Computed values

ScLi3As2 [P-3m1]
functional: G0W0@r²SCAN
remark: a lower bound
lifetime of holes at 2 eV by G0W0: 32.9 fs
inelastic mean free path of holes at 2 eV by G0W0: 14.8 nm